DFT results

Ta₃CrBa₄O₁₂ [Im3̄m] was studied in HSE06, where its calculated band gap equals 0.00 eV.
Within HSE06, HoLaTl₂S₄ [P2/m] (remark: 4f levels left out) is found to have a calculated band gap of 2.17 eV.
Bi₂CaO₅ [C2/c] was studied in HSE06, where its calculated band gap equals 0.48 eV.
Within HSE06, FeCaSi [Cmme] is found to have a calculated band gap of 0.00 eV.
Within HSE06, Zn2Ge [Fm-3m] is found to have a calculated band gap of 0.00 eV.
Within HSE06, spessartine garnet Al₂Mn₃Si₃O₁₂ is found to have a calculated band gap of 5.38 eV.
V₂FeNaO₇ [C2] was studied in r²SCAN+U, where its calculated band gap equals 2.74 eV.
Within HSE06, Ag₃SrO₄ [Pm3̄n] is found to have a calculated band gap of 0.00 eV.
Within r²SCAN+rVV10, ZnCd₂AsI₃ [Pm] is found to have a calculated band gap of 1.43 eV.
Ba5Cu2Ga [I4/mcm] was studied in r2SCAN, where its calculated band gap equals 0.00 eV.
Within r2SCAN, Zn₇Ru [Fm3̄m] is found to have a calculated band gap of 0.00 eV.
BaPm2PdO5 [P4/mbm] was studied in HSE06 (remark: 4f levels left out), where its calculated band gap equals 4.07 eV.
NaLi2LaBr6 [R3] was studied in HSE06, where its calculated band gap equals 5.50 eV.
Within r2SCAN, ZnMn₄Hf₅ [P4/mmm] is found to have a calculated band gap of 0.00 eV.
HoNa₂SbS₄ [P2/m] was studied in r2SCAN (remark: 4f levels left out), where its calculated band gap equals 1.78 eV.
morinite (NaCa₂Al₂(PO₄)₂(OH)F₄·2H₂O) was studied in r2SCAN, where its calculated band gap equals 6.43 eV.